Simulation summary

Compound & Symmetry & System & experimental value & Functional & Remark & Result \\
\hline
C2 Ca1 & P4₂/mnm & - & C2 Ca1 (α): formation enthalpy = -62.8 kJ/mol (298 K) & PET-OMAD-S (machine-learned potential) & doubtful: it includes the strain energy of another functional's geometry & formation energy from the elements 0.12 eV/atom \\
Si2 Ta2 Ti1 Zr1 & C2/m & - & - & vdW-DF-cx & - & DOS within ~0.4 eV of EF 0.629 states/eV per atom \\
F6 K1 Rh1 Sr1 & P312 & - & - & HISS & doubtful & conduction-band effective mass 3.76 mₑ \\
AgAl3 & Pmmm & on the lattice of NiAl3 & - & PET-OMAD-S (machine-learned potential) & without LO-TO splitting & top zone-centre optical mode 414 cm^-1 \\
Cd5 S2 Se2 Te1 & R3m & - & - & DFT-PBEsol & - & average volume per atom 22.1 Å^3/atom \\
Hg1 Li2 Mg1 Sb2 & P4̄m2 & - & - & DFT-r2SCAN & - & volumetric mass density 5.426 g/cm³; average distance from each atom to its closest neighbor 2.876 Å; cell parameter a 4.716 Å; lattice constant c 6.636 Å; mean bond length between the Sb site and its 8 nearest neighbours 2.883 Å \\
Cd4 Mg2 S1 Te5 & P3m1 & - & - & DFT-PBEsol & - & average volume per atom 32.1 Å^3/atom \\
Sr2PbO4-type Cd₂SnO₄ & - & +2.25% uniaxial strain along [001], other dimensions held & - & DFT-HSE06 & - & calculated direct band gap 2.019 eV \\
Hf2 S1 & P6₃/mmc & -1.2% biaxial strain in the (10-10) plane & - & DFT-HSE06 & without LO-TO splitting & top zone-centre optical mode 337 cm^-1 \\
N1 Zr2 & Pnnm & - & - & SevenNet-0 (machine-learned potential) & - & average volume per atom 16.2 Å^3/atom \\
Si7 Sn1 & R3m & -1% biaxial strain in the (0001) plane & - & MS0 & - & calculated energy band gap 0.26 eV \\
Al1 Ga2 O7 P1 & Cm & - & - & DFT-r2SCAN & - & average volume per atom 10.7 Å^3/atom \\
Ga1 Mg1 Pt2 & P4/mmm & - & - & DFT-r2SCAN & - & elastic modulus C13 133.3 GPa; elastic modulus C33 231.9 GPa; elastic modulus C44 70.23 GPa; Voigt-Reuss-Hill Poisson ratio ν_VRH 0.320; polycrystalline longitudinal sound velocity 4.424 km/s; transverse wave speed cT in a polycrystalline solid 2.276 km/s \\
Br6 Ra2 Sr1 & P6̄2m & - & - & PET-MAD-S 1.6 (machine-learned potential) & - & GH 12.21 GPa; VRH-averaged elastic modulus E 32.33 GPa; elastic modulus C11 48.04 GPa; elastic modulus C12 25.52 GPa; elastic modulus C13 22.55 GPa; elastic modulus C33 40.14 GPa \\
Cr2 Pd1 & P4/nmm & at 2 GPa & - & MS-B86bl & - & DOS within ~0.2 eV of EF 0.847 states/eV per atom \\
Ba1 N4 Sr1 Ti2 & P4mm & - & - & PET-OMat-S (machine-learned potential) & - & frequency of the lowest Γ-point optical mode (negative values denote imaginary frequencies) 120.4 cm^-1; average lattice thermal conductivity at 300 K 5.396 W m⁻¹ K⁻¹; κL perpendicular to c at 300 K 6.358 W m⁻¹ K⁻¹; c-axis component of the lattice thermal conductivity tensor at 300 K 3.472 W m⁻¹ K⁻¹; average κL at 300 K (isotopically pure) 5.418 W m⁻¹ K⁻¹ \\